DFT results

Compound  System  Functional  Average Si–O bond length over 2 bonds to the defect Si [Å]  Carbon–silicon bond distance in the defect center [Å]
baddeleyite-type HfO2  Si–C complex (Si_Hf–C_O), charge -2, at a 4-fold site of O, C1 symmetry  PBEsol at r2SCAN's lattice  1.696  1.843